ordered Hf0.25Zr0.5Ti0.25O2 (Cmmm, #65) by PET-MAD-S 1.6 (machine-learned potential) -> volume 12.2 Å3/atom
NbVO5 (Cm, #8), (010) surface, thickness t = 3.7 Å by DFT (PBEsol) -> conduction band minimum below the vacuum level 4.69 eV